We ran transition-state theory on rev-vdW-DF2//r²SCAN+rVV10 on the reaction O-H* + IiPr → O* and (IiPr·H)* (IiPr = 1,3-diisopropylimidazol-2-ylidene) on amorphous SiO2 with 4.1 OH per nm² (1.45 nm² cell, gas at 10 Pa) (remark: this method missed its lab check on sticking probabilities; no saddle was found; one patch of a glass that a learned potential made; the product can fall back, so it assumes a further step that takes 1 s; the reference surface relaxed to a lower form; the slab has a lower form) and found that its log10 of the site-normalized net reaction rate in s⁻¹ at 150 °C, with competing channels neglected is 4.3, its log10 of the site-normalized net reaction rate in s⁻¹ at 250 °C, with competing channels neglected is 4.3, its log10 of the site-normalized net reaction rate in s⁻¹ at 350 °C, with competing channels neglected is 3.3 and its log10 of the site-normalized net reaction rate in s⁻¹ at 450 °C, with competing channels neglected is 0.8. We ran transition-state theory on optB88-vdW//r²SCAN+rVV10 on the reaction Hf(NMe2)4 → C8H23HfN4* + H* (by C-H scission; Hf(NMe2)4 = tetrakis(dimethylamido)hafnium) at a full inhibitor layer of ethanethiol (bound by EtSH → C2H5S* + ½ H2; 6.3 per nm²) on clean Ru(0001) surface (1.57 nm² cell, gas at 10 Pa) (remark: not checked against measurements; a product has no bond to the surface, and might desorb; assumes that the H is carried off; with estimated vibrations) and found that its log10 of the site-normalized net reaction rate in s⁻¹ at 150 °C, with competing channels neglected is -29.4, its log10 of the site-normalized net reaction rate in s⁻¹ at 250 °C, with competing channels neglected is -25.1 and its log10 of the site-normalized net reaction rate in s⁻¹ at 350 °C, with competing channels neglected is -22.1. When the reaction [C4H9S]* + MoO2Cl2 → Cl* + [C4H9S]MoO2Cl at a full inhibitor layer of butanethiol (bound by BuSH + OH* → C4H9S* + H2O; 4.1 per nm²), less one molecule per cell, on amorphous MoO3 with 4.1 OH per nm² (a model of molybdenum's native oxide) (1.46 nm² cell, gas at 10 Pa) is calculated with transition-state theory on optB88-vdW//r²SCAN+rVV10 (remark: not checked against measurements; from a constrained structure, not a true saddle; in the adsorbed product the ligand only bridges to the surface; its electronic state is in doubt; one patch of a glass that a learned potential made; with estimated vibrations), the log10 of the site-normalized net reaction rate in s⁻¹ at 250 °C, with competing channels neglected is -2.1, the log10 of the site-normalized net reaction rate in s⁻¹ at 400 °C, with competing channels neglected is -1.7 and the log10 of the site-normalized net reaction rate in s⁻¹ at 550 °C, with competing channels neglected is -1.3. When the reaction [C4H9S]* + MoO2Cl2 → Cl* + [C4H9S]MoO2Cl at a full inhibitor layer of butanethiol (bound by BuSH + OH* → C4H9S* + H2O; 3.3 per nm²) on a-HfO$_2$ slab with 6.7 surface OH per nm² (1.19 nm² cell, gas at 10 Pa) is calculated with transition-state theory on HSE06-D3(BJ)//r²SCAN+rVV10 (remark: not checked against measurements; from a constrained structure, not a true saddle; in the adsorbed product the ligand only bridges to the surface; one patch of a glass that a learned potential made; the constraint may raise the top; the products lie above the transition state; the separated products may be too high; with estimated vibrations), the log10 of the site-normalized net reaction rate in s⁻¹ at 250 °C, with competing channels neglected is 4.2, the log10 of the site-normalized net reaction rate in s⁻¹ at 400 °C, with competing channels neglected is 3.9 and the log10 of the site-normalized net reaction rate in s⁻¹ at 550 °C, with competing channels neglected is 3.4. When the reaction [CH3O3S]* + Hf(NMe2)4 → NMe2* + [CH3O3S]Hf(NMe2)3 (Hf(NMe2)4 = tetrakis(dimethylamido)hafnium) at a full inhibitor layer of methanesulfonic acid (bound by MeSO3H + NH2* → CH3SO3* + NH3; 3.4 per nm²) on amorphous Si$_3$N$_4$ with 4.3×10¹⁴ cm⁻² NH$_2$ and 4.3×10¹⁴ cm⁻² NH (1.16 nm² cell, gas at 10 Pa) is calculated with transition-state theory on optB88-vdW//r²SCAN+rVV10 (remark: not checked against measurements; a higher saddle may lie on the way; an unconfirmed saddle; its edge-sharing tetrahedra may be unusually reactive; one patch of a glass that a learned potential made; the slab has a lower form; with estimated vibrations), the log10 of the site-normalized net reaction rate in s⁻¹ at 150 °C, with competing channels neglected is -39.1, the log10 of the site-normalized net reaction rate in s⁻¹ at 250 °C, with competing channels neglected is -32.9 and the log10 of the site-normalized net reaction rate in s⁻¹ at 350 °C, with competing channels neglected is -28.7. We ran transition-state theory on rev-vdW-DF2//r²SCAN+rVV10 on the reaction [C6H6N]* + HfCl4 → Cl* + [C6H6N]HfCl3 at a full inhibitor layer of aniline (bound by aniline + OH* → C6H6N* + H2O; 4.2 per nm²) on Cu$_2$O(100) with a bridging OH density of 5.6 nm⁻², as a model of the native oxide on Cu (1.43 nm² cell, gas at 10 Pa) (remark: not checked against measurements; from a constrained structure, not a true saddle; in the adsorbed product the ligand only bridges to the surface; with estimated vibrations) and found that its log10 of the site-normalized net reaction rate in s⁻¹ at 150 °C, with competing channels neglected is -16.3, its log10 of the site-normalized net reaction rate in s⁻¹ at 250 °C, with competing channels neglected is -13.2 and its log10 of the site-normalized net reaction rate in s⁻¹ at 350 °C, with competing channels neglected is -11.1. When the reaction [C4H9O3P]H* + RuO4 → [C4H9O3P]ORuO2(OH)* at a full inhibitor layer of butylphosphonic acid (bound by BuPO3H2 → PC4H10O3* + ½ H2; 5.4 per nm²) on clean Cu(111) surface (1.48 nm² cell, gas at 10 Pa) is calculated with transition-state theory on r²SCAN+rVV10 (remark: not checked against measurements; the adsorbed precursor is ionized, so this holds only at about one per cell; with estimated vibrations), the log10 of the site-normalized net reaction rate in s⁻¹ at 150 °C, with competing channels neglected is -5.9, the log10 of the site-normalized net reaction rate in s⁻¹ at 250 °C, with competing channels neglected is -4.7 and the log10 of the site-normalized net reaction rate in s⁻¹ at 350 °C, with competing channels neglected is -3.9. We ran transition-state theory on rev-vdW-DF2//r²SCAN+rVV10 on the reaction MoCl5 → MoCl4* + Cl* at a full inhibitor layer of benzotriazole (bound by benzotriazole → C6H5N3*; 2.0 per nm²) on bare W(110) (1.48 nm² cell, gas at 10 Pa) (remark: not checked against measurements; an unconfirmed saddle; its electronic state is in doubt; the inhibitors move aside, over an unknown barrier; with estimated vibrations) and found that its log10 of the site-normalized net reaction rate in s⁻¹ at 250 °C, with competing channels neglected is 4.1, its log10 of the site-normalized net reaction rate in s⁻¹ at 400 °C, with competing channels neglected is 4.1 and its log10 of the site-normalized net reaction rate in s⁻¹ at 550 °C, with competing channels neglected is 4.0. We ran transition-state theory on rev-vdW-DF2//r²SCAN+rVV10 on the reaction RuO4 → Ru* + O* + O* + O* + O* on clean Mo(110) surface (1.12 nm² cell, gas at 10 Pa) (remark: this method missed its lab check on sticking probabilities) and found that its log10 of the site-normalized net reaction rate in s⁻¹ at 150 °C, with competing channels neglected is -17.4, its log10 of the site-normalized net reaction rate in s⁻¹ at 250 °C, with competing channels neglected is -11.4, its log10 of the site-normalized net reaction rate in s⁻¹ at 350 °C, with competing channels neglected is -7.4 and its log10 of the site-normalized net reaction rate in s⁻¹ at 450 °C, with competing channels neglected is -4.4. When the reaction O-H* + RuCp2 → O-Ru(C5H5)* + CpH (RuCp2 = bis(cyclopentadienyl)ruthenium) on amorphous Al2O3 with 7.2 OH per nm² (1.11 nm² cell, gas at 10 Pa) is calculated with transition-state theory on HSE06-D3(BJ)//r²SCAN+rVV10 (remark: r2SCAN+rVV10 missed its lab check on sticking probabilities; one patch of a glass that a learned potential made; the slab has a lower form), the log10 of the site-normalized net reaction rate in s⁻¹ at 150 °C, with competing channels neglected is -17.2, the log10 of the site-normalized net reaction rate in s⁻¹ at 250 °C, with competing channels neglected is -14.0, the log10 of the site-normalized net reaction rate in s⁻¹ at 350 °C, with competing channels neglected is -11.9 and the log10 of the site-normalized net reaction rate in s⁻¹ at 450 °C, with competing channels neglected is -10.3. We ran transition-state theory on rev-vdW-DF2//r²SCAN+rVV10 on the reaction Ru(EtCp)2 → C14H17Ru* + H* (by C-H scission; Ru(EtCp)2 = bis(ethylcyclopentadienyl)ruthenium) at a full inhibitor layer of aniline (bound by aniline → C6H6N* + ½ H2; 2.0 per nm²), less one molecule per cell, on bare Co(0001) (1.47 nm² cell, gas at 10 Pa) (remark: not checked against measurements; an unconfirmed saddle; assumes that the H is carried off; with estimated vibrations) and found that its log10 of the site-normalized net reaction rate in s⁻¹ at 150 °C, with competing channels neglected is 4.2, its log10 of the site-normalized net reaction rate in s⁻¹ at 250 °C, with competing channels neglected is 4.1 and its log10 of the site-normalized net reaction rate in s⁻¹ at 350 °C, with competing channels neglected is 3.7. When the reaction [C5H7O2]* + HfCl4 → Cl* + [C5H7O2]HfCl3* at a full inhibitor layer of acetylacetone (enol) (bound by Hacac → C5H7O2* + ½ H2; 3.4 per nm²), less one molecule per cell, on pristine TiN(100) (1.78 nm² cell, gas at 10 Pa) is calculated with transition-state theory on optB88-vdW//r²SCAN+rVV10 (remark: not checked against measurements; from a constrained structure, not a true saddle; in the adsorbed product the ligand only bridges to the surface; the product can fall back, so it assumes a further step that takes 1 s; the top may be a constrained point on the way into the layer; with estimated vibrations), the log10 of the site-normalized net reaction rate in s⁻¹ at 150 °C, with competing channels neglected is 2.3, the log10 of the site-normalized net reaction rate in s⁻¹ at 250 °C, with competing channels neglected is -0.6 and the log10 of the site-normalized net reaction rate in s⁻¹ at 350 °C, with competing channels neglected is -2.6. We ran transition-state theory on HSE06-D3(BJ)//r²SCAN+rVV10 on the reaction O-H* + Ru(EtCp)2 → O-Ru(EtCp)* + EtCpH (Ru(EtCp)2 = bis(ethylcyclopentadienyl)ruthenium) at a full inhibitor layer of (dimethylamino)trimethylsilane (bound by SiMe3(NMe2) + H* → SiC3H9* + C2H7N; 3.4 per nm²), less one molecule per cell, on a-TiO$_2$ slab with 4.1 surface OH per nm² (1.46 nm² cell, gas at 10 Pa) (remark: not checked against measurements; one patch of a glass that a learned potential made; with estimated vibrations) and found that its log10 of the site-normalized net reaction rate in s⁻¹ at 150 °C, with competing channels neglected is -17.4, its log10 of the site-normalized net reaction rate in s⁻¹ at 250 °C, with competing channels neglected is -14.4 and its log10 of the site-normalized net reaction rate in s⁻¹ at 350 °C, with competing channels neglected is -12.4.